Calculated properties

ZrVSi in No. 139 by r2SCAN → Bader volume averaged over Zr sites 15.1 Å³, Bader volume averaged over V sites 12.6 Å³, Bader volume averaged over Si sites 21.7 Å³
CuZn₂TeO₆ in No. 14 by r2SCAN → net magnetic moment μ 0.00 μ_B/atom
Sc₄HfAl₅ in No. 123 by r2SCAN → volume-normalised absorption cross-section of a small spherical particle in water over 400–700 nm 17 μm²/μm³, volume-normalised absorption cross-section of a small spherical particle in water over 700–1350 nm 6.3 μm²/μm³
ReGe₂ in No. 12 by r2SCAN → principal component of the electric field gradient at the rhenium site -20.2 ×10²¹ V/m², EFG asymmetry parameter η at the Re site 0.53, magnitude of the Re quadrupole coupling constant 946 MHz, highest ν_NQR(Re) 271 MHz
AgRuSbO₆ in No. 15 by r2SCAN → logarithmic derivative of the magnetic moment with respect to volume 0.20, bulk modulus B 82.5 GPa
Ti4IrPd in P4/mmm by r2SCAN → real part ε1 of the complex permittivity for 633 nm light 3.1, absorptive part ε2 of the complex permittivity for 633 nm light 30
Fe₄O₃F₅ in No. 8 by r2SCAN+U → net magnetic moment μ 0.08 μ_B/atom
CuInHfSe₂S in No. 63 by r2SCAN → n(Se 4p) per atom summed over filled states 4.6, mean energy of the filled selenium 4p states measured from the valence band edge -3.21 eV, n(S 3p) per atom summed over filled states 4.7, mean energy of the filled sulfur 3p states measured from the valence band edge -4.14 eV
Y3CoBi in P21/m by r2SCAN+rVV10 → distance between nearest cobalt atoms 2.28 Å, closest Y–Co contact distance 2.73 Å, closest Y–Bi contact distance 3.20 Å
Ba₂Sc₂(B₂O₅)(BO₃)₂ in No. 15 by r2SCAN → Pugh ratio (K/G) 2.62, longitudinal elastic wave velocity (vl) 6.06 km s⁻¹, shear sound velocity 3.05 km s⁻¹, average sound velocity 3.42 km s⁻¹, θD 440 K, κ_min 1.3 W m⁻¹ K⁻¹
Ba₂Au₄Sn₃Bi in No. 115 by r2SCAN → mass per unit volume 9.99 g/cc
Pd₂CuAu₂ in No. 12 by r2SCAN → L* 81, a* (CIELAB colour) 1, b* coordinate in CIELAB colour space 6, CIELAB chroma C* 6